Computed values

* the reaction CH3CH(CH3)CH2CH(CH3)CH3* → CH3CH(CH3)CH2C(CH3)CH3* + H* on Ru(10-11): harmonic transition-state theory on RPBE//rev-vdW-DF2 log10 of the reverse rate coefficient in s⁻¹ per surface site at 300 °C, for unit coverages of the reacting species 7.7, log10 of the reactive sticking probability at 300 °C -16.2
* decomposition CH3N* → CH3* + N* over Al-terminated γ-TiAl(110): harmonic transition-state theory on optB88-vdW//rev-vdW-DF2 (remark: the same calculation in rev-vdW-DF2 missed its lab check on barriers; a lower minimum than the products' lies just after the saddle) log10 of the reverse rate coefficient in s⁻¹ per surface site at 300 °C, for unit coverages of the reacting species -3.0
* reaction Ni(acac)2* → Ni(acac)* + acac* on Ni/Si-terminated NiSi(111), acac: acetylacetonate: harmonic transition-state theory on rev-vdW-DF2 (remark: this method missed its lab check on barriers; DFT didn't follow the whole path) log10 of the reverse rate coefficient in s⁻¹ per surface site at 300 °C, for unit coverages of the reacting species -10.7, log10 of the reactive sticking probability at 300 °C 0.0
* the reaction Al(CH3)3* + RhCl3* → Al(CH3)3Cl* + RhCl2* on Rh(111): harmonic transition-state theory on r2SCAN+rVV10//rev-vdW-DF2 (remark: the same calculation in rev-vdW-DF2 missed its lab check on barriers; a pose with a barely broken bond is lower; close to its periodic image, so may depend on the cell's size; only an estimate, as no saddle converged; the slab's lower magnetic state isn't used; further bonds break past the saddle) log10 of the reverse rate coefficient in s⁻¹ per surface site at 300 °C, for unit coverages of the reacting species 13.1